Calculated properties

When Pca2₁ Hf0.5Zr0.5O2 with 6.25% Fe on cation sites, compensated by vacancies on 1.56% of O sites (stress-free, one quasi-random Hf15Zr15Fe2O63 cell, uniform polarization reversal with oxygen crossing the cation planes, through Pbcm) is calculated with r²SCAN+rVV10 (remark: not checked against measurements), the switching barrier is 134.7 meV per formula unit, the energy of the reversed state relative to the start, with the dopants left in place is 4.3 meV per formula unit and the spontaneous polarization (half the charge switched along c) is 68.2 μC/cm². We ran ωB97M-V//ωB97X-D3(BJ) on the gas-phase dissociative ionization e⁻ + RuEt(CO)2 → RuEt(CO)⁺ (rearranged) + CO + 2 e⁻ (remark: not checked against measurements; a ground state's spin is unsure) and found that its thermochemical threshold energy at 0 K is 8.67 eV. We ran HSE06//r²SCAN+rVV10 on initially bare β-Si3N4(10-10), after adsorbing 1.5 HCl per nm² (1.32 nm² cell) (remark: a rebuilt layer, which a real surface needn't reach) and found that its highest occupied level of the slab's upper half (relative to vacuum) is -5.95 eV and its lowest unoccupied level of the slab's upper half (relative to vacuum) is -2.72 eV. We ran HSE06 on r²SCAN geometries on an H atom (neighbours In at 1.77 Å (which has 4 O), Ga at 2.02 Å (4 O); nearest O at 2.36 and 2.60 Å) at an O vacancy holding two H (charge +1; as two H on metals; the missing O was bonded to 1 In and 3 Zn; nearest metals Zn at 2.0 Å, Zn at 2.1 Å, In at 2.2 Å, Zn at 2.8 Å and Zn at 3.3 Å) in amorphous phase of In-Ga-Zn-O with 3:1:1 cation stoichiometry (remark: a learned potential made the glass; the structure isn't a minimum in HSE06; this form is never the stable one in HSE06) and found that its isotropic ¹H hyperfine coupling is 182 MHz, its principal ¹H hyperfine value (smallest in size) is 179 MHz, its principal ¹H hyperfine value (middle in size) is 181 MHz and its principal ¹H hyperfine value (largest in size) is 185 MHz. We ran DFT-r2SCAN on Cu (copper) [Fm-3m, No. 225] (in shear on (001) along [110], other stresses relaxed) (remark: this method missed its lab check; in r2SCAN an instability sets in before the peak) and found that its ideal shear strength (first peak of the true stress) is 10.3 GPa and its ratio of the ideal strength to the shear modulus is 0.113. We ran CCSD(T)//ωB97X-D3(BJ) on the gas-phase dissociation SiCl2(NEtMe) → SiCl(NEtMe) + Cl (remark: not checked against measurements) and found that its bond dissociation energy at 0 K is 2.61 eV. When amorphous indium zinc oxide with In:Zn = 5:1 is calculated with DD-PBE0 (remark: a learned potential made the glass), the electronic dielectric constant is 4.09. We ran rev-vdW-DF2 on Ir(EtCp)(chd) adsorbed on Ir(111) precovered with 7.4 O per nm² (1.61 nm² cell, chd: 1,3-cyclohexadiene) (remark: includes a transfer of charge that depends on the cell, and is probably overstated; an adsorbed state may be short-lived) and found that its net Bader charge on the adsorbate is 0.50 e, its work function change on adsorption is -1.47 eV and its highest harmonic wavenumber of the adsorbate is 3156 cm-1. We ran PBEsol (partly with r²SCAN force constants) + T-matrix and Boltzmann transport on Pb(Ga) in GaN (gallium mononitride) (charge +1, no free-carrier scattering, 1e20 defects/cm³, 300 K, relaxation-time approximation) (remark: the same calculation in r2SCAN missed its lab check on dopants that give free carriers; the defect's scattering is probably a little low; from a small supercell, whose images affect the defect strongly) and found that its phonon frequency (below which 50% of the heat is carried) is 3.3 THz and its phonon mean free path (below which 50% of the heat is carried) is 160 nm. When vacancy-compensated Si-doped zinc-blende AlN (Si on 6.25% and vacancies on 2.08% of cation sites) (stress-free, one quasi-random Al44Si3N48 cell) is calculated with HSE06 on r²SCAN+rVV10 geometries (remark: not checked against measurements), the highest filled level relative to the wurtzite phase's (aligned at the anions) is -0.12 eV and the lowest empty level relative to the wurtzite phase's (aligned at the anions) is -1.25 eV. When Sb(Zn) in ZnInGaO4 (IGZO) [R3m, No. 160] (ordered model, charge +1) is calculated with DFT-r2SCAN, the displacement of Sb from the lattice site is 0.20 Å. When the reaction O-H* + Ru(EtCp)(NC4H4) → O-Ru(EtCp)* + pyrrole (Ru(EtCp)(NC4H4) = (ethylcyclopentadienyl)(pyrrolyl)ruthenium) at a full inhibitor layer of bis(dimethylamino)dimethylsilane (bound by SiMe2(NMe2)2 + H* → SiC4H12N* + C2H7N; 2.1 per nm²), less one molecule per cell, on amorphous SiO2 with 4.1 OH per nm² (1.45 nm² cell, gas at 10 Pa) is calculated with transition-state theory on optB88-vdW//r²SCAN+rVV10 (remark: not checked against measurements; no saddle was found; one patch of a glass that a learned potential made; the products lie above the transition state; the reference layer relaxed to a lower form; the slab has a lower form; with estimated vibrations), the log10 of the reaction probability per collision (250 °C) is -8.4. When tetrakis(dimethylamido)hafnium adsorbed on a full inhibitor layer of acetic acid (bound by AcOH + OH* → C2H3O2* + H2O; 4.1 per nm²), less one molecule per cell, on amorphous MoO3 slab with a surface OH density of 4.1 per nm², modeling the native oxide on molybdenum (1.46 nm² cell, gas at 10 Pa) is calculated with transition-state theory on r²SCAN+rVV10 (remark: not checked against measurements; a structure isn't fully relaxed; its electronic state is in doubt; one patch of a glass that a learned potential made; the reference layer relaxed to a lower form; with estimated vibrations), the log10 of the equilibrium fractional coverage by the intact molecule, ignoring reactions (250 °C) is -0.2. When the reaction MoCp(CO)2(NO)* → MoCp(CO)2* + NO* on Mo(110) precovered with 1.1 (Cp) per nm² (1.75 nm² cell) is calculated with harmonic transition-state theory on RPBE//rev-vdW-DF2 (remark: only an estimate, as no saddle converged; may be too fast, as any rise to the separated fragments isn't counted), the log10 of the reaction probability per collision from the gas (300 °C, if the layer doesn't block it) is 0.0. We ran ωB97X-D3(BJ) on gaseous CFClBr2⁻ (doublet, anion of: dibromochlorofluoromethane) and found that its C-F distance is 1.342 Å, its C-Cl distance is 1.770 Å, its shortest C-Br distance (center to ligand) is 1.958 Å, its longest C-Br distance (center to ligand) is 2.613 Å, its Br-C-Br angle is 114 degrees and its smallest Br-C-Cl angle is 110 degrees. When the gas-phase dissociative electron attachment e⁻ + HSO2 → SO2 + H⁻ is calculated with PBE0-D3(BJ)//ωB97X-D3(BJ) (remark: not checked against measurements), the thermochemical threshold energy at 0 K is 0.36 eV. When the reaction Ru(dmpd)2(g) + 14 NH3(g) → Ru(s) + 14 HCN(g) + 25 H2(g) (dmpd: 2,4-dimethylpentadienyl) is calculated with CCSD(T) with measured sublimation enthalpies, the reaction enthalpy at 298 K is 24.31 eV. We ran B3LYP-D4/C-PCM on the aqueous cleavage of the Y-O bond of YCl2(H2O)-OY(OH)2(H2O) (a cluster model of Y2O3) by HF with H3O⁺ (3 further explicit waters, etchant at 1 mol/L, its parts already together, a path on which the metal first binds the new group) (remark: this method missed its lab check; the metal has fewer neighbors than in many solids, so may react far more easily than its film; the metal may hold too few waters; ωB97M-V's barriers on metals are below measured ones; forms with a further bridge, which can be much lower, were left out) and found that its Gibbs energy rise at 25 °C (between the two points that set ωB97M-V's barrier) is 52.2 kJ/mol. When the gas-phase dissociative ionization e⁻ + Ru(Me-amd)2 → Ru(Me-amd)⁺ + Me-amd + 2 e⁻ (Me-amd: N,N'-dimethylacetamidinato) is calculated with PBE0-D3(BJ)//ωB97X-D3(BJ) (remark: not checked against measurements), the thermochemical threshold energy at 0 K is 10.04 eV. We ran PBE0-D3(BJ)//ωB97X-D3(BJ) on dissociative ionization of gas-phase IO2 by electron impact to give IO⁺ + O + 2e⁻ (remark: not checked against measurements) and found that its thermochemical threshold energy at 0 K is 12.07 eV. We ran harmonic transition-state theory on r²SCAN+rVV10//rev-vdW-DF2 on the reaction Ti(N(CH3)2)2* → Ti(N(CH3)2)* + N(CH3)2* on Al-terminated Al3Ti(110) (remark: the same calculation in rev-vdW-DF2 missed its lab check on barriers; may include the slab's own magnetism) and found that its log10 of the forward rate constant in s⁻¹ (200 °C) is 1.2, its log10 of the forward rate constant in s⁻¹ (300 °C) is 3.2 and its log10 of the forward rate constant in s⁻¹ (400 °C) is 4.6. When a loss peak (mostly the Si-H stretch of SiH bonded to three Si) in the infrared difference spectrum (after less before, reacting groups only, field normal to the surface, 20 cm-1 line width) of the step SiH3* → SiH* + H2(g) (at two bonded surface atoms (Si-SiH3 and Si-H)) on otherwise H-covered Si(110) (1.3 nm² cell) is calculated with r²SCAN+rVV10 (remark: not checked against measurements; this method's intensities are noisy on Si and Ge, and weak ones by twofold or more; the product may have lower forms), the infrared intensity lost (per cell, as that of one line of the same height) is 7.0 km/mol. We ran optB88-vdW//rev-vdW-DF2 on NiBr2 [R-3m] (remark: not checked against measurements; open d shells are described poorly without a U) and found that its harmonic free energy of formation at 200 °C (from solid Ni and Br2 gas at 1 bar) is -0.404 eV/atom, its harmonic free energy of formation at 300 °C (from solid Ni and Br2 gas at 1 bar) is -0.352 eV/atom and its harmonic free energy of formation at 400 °C (from solid Ni and Br2 gas at 1 bar) is -0.301 eV/atom. We ran DFT-HSE06 on V(O)–Sn(Hf) in m-hafnium(IV) oxide (on the O site with 3 Hf neighbours at a mean 2.08 Å, net spin 1 μB at charge +1 and 0 μB at charge 0) (remark: one charge is never the lowest (negative U); such values missed their lab check) and found that its emission width at 0 K (electron capture at charge +1) is 0.49 eV.